Calculated properties

| formula | case | method | length of the Si–N bond to the leaving group [Å] |
|---|---|---|---|
| fourth intermediate in the aqueous cleavage of the Si-N bond of Si(NHSiH3)(OH)2-NHSiH3 (a cluster model of silicon nitride) by acid hydrolysis with H3O⁺ | 3 further explicit waters, etchant at 1 mol/L, associative path; at this point: adduct | B3LYP-D4/C-PCM | 1.991 |